Simulation summary

crystal, space group, system, theory, remark, result
vacuum-separated ZrO2 (011) slab containing 8 cation planes and constructed from the non-centrosymmetric orthorhombic structure (space group Pca2_1), -, "polar axis c, at +3% biaxial strain, bare, faces named by its polarization as cut", r²SCAN+rVV10, "not checked against measurements; the film left that phase as it relaxed, and what it became depends on the search", "effective coordination number CN_eff for cation plane 1, starting from the surface with positive polarization charge 5.3; effective coordination number CN_eff for cation plane 2, starting from the surface with positive polarization charge 6.1; effective coordination number CN_eff for cation plane 3, starting from the surface with positive polarization charge 5.9; effective coordination number CN_eff for cation plane 4, starting from the surface with positive polarization charge 6.0; effective coordination number CN_eff for cation plane 5, starting from the surface with positive polarization charge 6.0; effective coordination number CN_eff for cation plane 6, starting from the surface with positive polarization charge 5.9"
single Ru adatom on the Cu(100) surface alloy with 25 at.% Pt in the outermost layer, -, -, transition-state theory on RPBE with r²SCAN+rVV10's prefactor, "not checked against measurements; a lower route may have been missed; the adatom is metastable, as it's lower once it enters or rearranges the surface; the added element's arrangement is assumed", hopping rate per path in the easiest direction at 25 °C 0.062 s⁻¹; hopping rate per path in the easiest direction at 100 °C 37 s⁻¹; hopping rate per path in the easiest direction at 250 °C 53000 s⁻¹; hopping rate per path in the easiest direction at 400 °C 3e+06 s⁻¹
interstitial O in amorphous InGaZnO4 of low density (5.53 g/cm³), -, "at a site where it rests at charge 0 as a peroxide ion, with O bonded to Zn at 1.98 Å, In at 2.17 Å, and O bonded to Ga at 1.99 Å, Zn at 2.05 Å, In at 2.57 Å", HSE06 (relaxed in HSE06), "a learned potential made the glass; not checked against measurements, and a related check on crystals missed; one site in one model", transition level ε(0/-) measured down from the CBM 0.58 eV; transition level ε(-/2-) measured down from the CBM 1.26 eV; transition level ε(0/2-) measured from the VBM 1.79 eV; transition level ε(0/-) measured from the VBM 2.13 eV; transition level ε(-/2-) measured from the VBM 1.44 eV
"La-doped layered hexagonal GaN (16.7% of cation sites, layers held flat)", -, "clamped to the wurtzite phase's (0001) plane at 0% biaxial strain, one quasi-random Ga40La8N48 cell", r²SCAN+rVV10, not checked against measurements, a-axis lattice constant 3.313 angstrom; lattice constant c 5.484 angstrom
"thermal ALD of TiSi2 on Si-terminated C54-TiSi2(111) from Ti(C6H6)2, then Si2Cl6, then H2", -, "doses: 10 Pa for 2 s then 100 Pa for 10 s then 100 Pa for 10 s, with 5 s purges", a mean-field microkinetic model on rev-vdW-DF2 (worse than guessing on published processes), "this model missed its lab check; the model has no sink for the precursor's carbon, so any that stays limits growth; saturation is unsure, as dense layers rebuild the surface; no growth of TiSi2, with solid TiC favoured; that may be false, as this functional puts deposition too far uphill; not yet steady", net Si atom uptake per ALD cycle at 200 °C 0.0090 atoms/nm²; net Ti atom uptake per ALD cycle at 200 °C 0.00 atoms/nm²; net Si atom uptake per ALD cycle at 300 °C 0.028 atoms/nm²; net Ti atom uptake per ALD cycle at 300 °C 0.014 atoms/nm²
H-covered Si0.75Ge0.25(001)-2×1, -, "reaction H* + H* → H2(g) (recombinative desorption) at the two atoms of one dimer (Si-H and Si-H), 2.41 nm² cell", rev-vdW-DF2//r²SCAN+rVV10, r2SCAN+rVV10 missed its lab check on barriers; one random arrangement of the alloy, activation energy 2.50 eV; reverse barrier from the adsorbed products 0.64 eV
amorphous SiO2 with 4.1 OH per nm², -, "reaction O-H* + SiH3(nBu) → O-SiH2(nBu)* + H2 (SiH3(nBu) = butylsilane), 1.45 nm² cell, gas at 10 Pa", transition-state theory on optB88-vdW//r²SCAN+rVV10, r2SCAN+rVV10 missed its lab check on sticking probabilities; one patch of a glass that a learned potential made; the slab has a lower form, "E_a(from adsorbed state, 250 °C) in the Arrhenius rate law 1.37 eV; log10 of the rate constant from the adsorbed state in s⁻¹ at 250 °C -2.0; log k_b (base 10, backward reaction, s⁻¹) at 250 °C -12.7; log10 of the reactive sticking coefficient at 250 °C -11.3"
"amorphous multicomponent oxide with In, Ga and Zn cations in a mole ratio of 2:1:3", -, "15 O atoms (those within 4 Å of the defect) at an O vacancy holding two H (charge 0; as two H on metals; the missing O was bonded to 1 In, 1 Ga and 2 Zn; nearest metals Ga at 1.9 Å, Zn at 2.1 Å, Zn at 2.1 Å, In at 2.4 Å and Zn at 3.3 Å)", r2SCAN meta-GGA, not checked against measurements; a learned potential made the glass, mean initial-state chemical shift in O 1s binding energy with respect to the same sites in the defect-free host -0.02 eV
SiH3NMe2 adsorbate on the bare W(110) surface, -, "coverage 0.88 per nm², intact", vdW-DF2, the same calculation in r2SCAN+rVV10 missed its lab check, "energy of adsorption, negative when adsorption is favorable -1.93 eV"
gaseous SO3, -, name: sulfur trioxide, ωB97X-D3(BJ), -, harmonic vibrational frequency of mode 1 of 6 (ascending order) 518 cm^-1; harmonic vibrational frequency of mode 2 of 6 (ascending order) 540 cm^-1; harmonic vibrational frequency of mode 3 of 6 (ascending order) 540 cm^-1; harmonic vibrational frequency of mode 4 of 6 (ascending order) 1126 cm^-1; harmonic vibrational frequency of mode 5 of 6 (ascending order) 1452 cm^-1; harmonic vibrational frequency of mode 6 of 6 (ascending order) 1452 cm^-1
monoclinic HfO2, -, "iron dopant on a hafnium site (FeHf), net spin 5 μB at charge +1 and 4 μB at charge 0", HISS, the spin is unsure; a lower electronic state was found; such values missed their lab check, "E_rel (q = +1, from the q = 0 geometry) 1.41 eV; Huang-Rhys parameter for charge state +1, from the relaxed geometry of charge state 0 43; 1D effective phonon energy ħΩ, charge +1, +1/0 CCD 28 meV; E_rel (q = 0, from the q = +1 geometry) 1.45 eV; Huang-Rhys parameter for charge state 0, from the relaxed geometry of charge state +1 44; 1D effective phonon energy ħΩ, charge 0, +1/0 CCD 29 meV"
GaAs, -, "silicon–hydrogen complex (Si_As–H_i), charge 0, nearly C3v symmetry", RPBE at r²SCAN's lattice, -, defect bond length d_H-Si from a single-k-point calculation in the 64-site supercell 1.536 angstrom
4-atom ruthenium cluster on the bare (110) surface of rutile TiO2, -, "lowest form found, unreacted with the surface", rev-vdW-DF2, the same calculation in r2SCAN+rVV10 missed its lab check; depends on the slab's thickness, "energy released per atom when isolated adatoms aggregate into the cluster (positive if exothermic) 1.78 eV; E_(N−1) + E_1 − E_N (adsorbed clusters and isolated adatom) 2.76 eV; formation energy per atom relative to the bulk metal 2.63 eV; binding energy per atom relative to free atoms (positive = bound) 4.53 eV; E_2 + E_2 − E_N (adsorbed clusters, N the total number of atoms) 1.93 eV"
Mo, "Im-3m, no. 229", "free-standing 1.1 nm thick (100) film, 7 atomic layers, with 10.1 Cl atoms/nm² adsorbed in an ordered layer on the top face, 300 K, current along [001]", PBEsol on rescaled r²SCAN geometries, not checked against measurements; the adsorbed atoms are so close that they probably repel and overlap; for the clean film: functionals differ widely on its moments, fraction of the adsorbate-free film's ballistic conductance along the same lattice direction 0.810
clean alpha-Al2O3 (0001), -, "ordered monolayer of the carboxylic acid C5H10O2 (R-COOH → RCOO* + H*, R = butyl, H* on a surface anion), 2.56 molecules per nm², 1 per cell", BEEF-vdW on rev-vdW-DF2 geometries, not checked against measurements, reaction energy per molecule relative to the uncoated surface and gas-phase molecules (negative = favorable) -2.23 eV
rearranged bare β-Ga2O3(010) after HF adsorption to a coverage of 5.1 nm⁻², -, "removal of one surface atom as H2O(g), 1.37 nm² cell", r²SCAN+rVV10, "not checked against measurements; a rebuilt layer, which a real surface needn't reach; an upper bound", "ΔE_rem (minimum over sites found, any ligands supplied by the surface) 2.78 eV"
2H-WSe2 (P63/mmc) with Ta on 3.12% of the W sites (5.0×10²⁰ cm⁻³), -, "bulk layered crystal, periodic array of neutral dopants, at the undoped r2SCAN+rVV10 lattice, no spin-orbit coupling", TASK on r²SCAN+rVV10 geometries, not checked against measurements; the sampled k-points may miss some valleys, "depth of the Fermi level below the VBM (pristine host, same hole density, compensating jellium) 0.265 eV"
gas-phase dissociative ionization e⁻ + Nb(NtBu)(OH) → Nb(OH)⁺ + NtBu + 2 e⁻, -, -, ωB97M-V//ωB97X-D3(BJ), not checked against measurements; a ground state's spin is unsure, thermodynamic threshold energy at 0 K 11.69 eV
"surface-bound IrH(PF3)4 on IrSi (011) in the b < a < c axis setting, Si-terminated", -, -, r²SCAN+rVV10//rev-vdW-DF2, the same calculation in rev-vdW-DF2 missed its lab check, "E_ad (negative = bound) -1.25 eV; ΔE_f [Ir(s), HF(g), PH3(g), H2(g) reference] -9.88 eV"
AlNi, "Pm-3m, no. 221", "randomly placed interstitial C atoms, 6.1 per 100 lattice sites, begun on the site that a DFT search chose, atoms at rest, averaged over directions", LDA + Kubo-Greenwood on PBEsol geometries, "not checked against measurements; the interstitials may not be on their most stable site; another site could change it twofold or more; many interstitials left their starting site; a cell changed shape, which a film might not allow; not fully relaxed", ρ_res 71.1 μΩ·cm; residual resistivity per unit defect concentration 12 μΩ cm per % of sites
MnP-type PdSi(010) with one adsorbed O atom per cell, -, 137 Å² surface cell, r2SCAN meta-GGA, not checked against measurements, fraction of reflected electrons with conserved in-plane wavevector 0.63; R_inter (fraction of electrons reflected into another band) 0.50
reaction GeH2F2⁺(g) → GeH2F(g) + F⁺(g), -, -, ωB97M-V//ωB97X-D3(BJ), not checked against measurements, dissociation energy at 0 K 10.76 eV
electron-impact ion-pair formation from gas-phase HfCl(OH) giving Hf(OH)⁺ and Cl⁻, -, -, PBE0-D3(BJ)//ωB97X-D3(BJ), not checked against measurements; the spin-orbit correction may lower a closed shell slightly too much, thermodynamic threshold energy at 0 K 7.99 eV
AlN, -, "boron–silicon complex (BAl–SiAl), charge +1, atom: N with 1 Si at 1.72 Å and 2 Al at 1.88 to 1.89 Å, 1.7 Å from the defect", r2SCAN meta-GGA, -, ground-state Bader charge of N -2.27 e; shift in the QTAIM atomic charge of N from its value in the defect-free crystal 0.13 e
perovskite SrZrO3, -, "stress-free, space group Pnma, pseudocubic axes a ≤ b ≤ c", r²SCAN+rVV10, "not checked against measurements; from finite fields, so perhaps 2-3% low", a-axis high-frequency permittivity ε_∞ 4.23; relative permittivity at optical frequencies for E ∥ b 4.26; c-axis electronic dielectric constant 4.26
"amorphous multicomponent oxide with In, Ga and Zn cations in a mole ratio of 3:1:2", -, "Ga atom (bonded to 5 O; 3.51 Å from the defect) at an O vacancy (charge +2; the missing O was bonded to 1 In, 1 Ga and 2 Zn; nearest metals Zn at 2.6 Å, Zn at 2.9 Å, Ga at 3.1 Å, In at 3.1 Å and In at 3.4 Å)", r2SCAN meta-GGA, "not checked against measurements; a learned potential made the glass; includes a lasting rearrangement of the glass; without the cell's charged background, about 0.2 eV higher per unit of positive charge; with the core hole its sign may differ", "initial-state gallium 1s core-electron binding energy minus its mean value in the film without defects 0.00 eV; Ga 1s binding energy shift in the initial-state approximation, relative to the same atom without the defect 0.08 eV"
amorphous hydrogenated silicon nitride (SiN:H) with 20 atomic percent hydrogen (simulation cell Si44N62H26), -, "reaction Si-N + H2 → Si-H + H-N of one molecule with one Si-N bond, mean over 3 typical bonds", r²SCAN+rVV10, this method missed its lab check on reaction energies; the glass is a bond-switching model; at some sites the attacked bond doesn't fully break, "reaction energy ΔE referenced to the isolated molecule and the bare glass, negative if favorable 1.69 eV"
"one Cr atom on free-standing monolayer 1H-NbS2 with two S vacancies, one in each face and as close as they can be", -, where it lands, rev-vdW-DF2, -, "net Bader charge of Cr 0.60 e; Hirshfeld atomic spin moment, Cr 3.35 μB; total magnetic moment 2.56 μB; shortest chromium–sulfur distance 2.31 angstrom; shortest chromium–niobium distance 2.70 angstrom"
hydrogenated amorphous silicon carbide (SiC:H) with 42% H (modelled as Si40C44H60), -, "one NH3 molecule, at one cell's lowest site, centred 2.28 Å from the nearest atom of the undisturbed glass, closest contact H to H 1.97 Å", rev-vdW-DF2 on r²SCAN+rVV10 geometries, not checked against measurements; the glass is a bond-switching model, "solution energy (relative to the free gas, negative if bound) -0.19 eV"
gas-phase ion-pair formation e⁻ + HfF4(PMe3) → HfF3(PMe3)⁺ + F⁻ + e⁻, -, -, r²SCAN-D4//ωB97X-D3(BJ), not checked against measurements, thermodynamic threshold energy at 0 K 8.93 eV
an isolated pair of neutral Ca and Nb atoms, -, "lowest electronic state found, spin-unrestricted", scalar-relativistic MP2, unlike r2SCAN's, difference between the numbers of majority- and minority-spin electrons at 1.6 Å 1; difference between the numbers of majority- and minority-spin electrons at 1.8 Å 1
ScAl3, "Pm-3m, no. 221", "iron diffusing by the vacancy mechanism, on Al's site, paired with a vacancy of Al", optB86b-vdW on r²SCAN geometries, the same calculation in r2SCAN missed its lab check, diffusion activation energy at constant vacancy concentration 1.58 eV